{"formula": "Al1 Au6", "sg": "R-3, no. 148", "case": "P = 15 GPa", "xc": "PBEsol+SOC", "calculated E_gap [eV]": 0.00}
{"formula": "Al2 In1 N1 Sb2", "sg": "P3m1, no. 156", "case": "lattice fixed to that of InAl2NAs2", "xc": "HSE06 hybrid DFT", "calculated E_gap [eV]": 0.00}
{"formula": "C9H8BrNO", "sg": "P-1, no. 2", "case": "P = 8 GPa", "xc": "optPBE-vdW", "calculated E_gap [eV]": 2.58}
{"formula": "NaAgTa2N4", "sg": "P1", "case": "at 2 GPa", "xc": "SCAN", "calculated E_gap [eV]": 1.85}